Simulation summary

## fcc rhodium(110) deposited on hexagonal tungsten carbide (10-10)
r2SCAN+rVV10 results
work of separation W_sep: 4.67 J/m2
smallest cross-interface atomic separation: 1.95 angstrom
contact potential difference Φ(Rh) − Φ(WC): -0.798 eV

## rhodium(001)/MoN-terminated molybdenum mononitride (11−20)
r2SCAN+rVV10 results
work of separation W_sep: 4.34 J/m2
W_ad (capped at 2γ_metal): 4.34 J/m2
contact angle: 65.8 deg
interfacial distance: 1.91 angstrom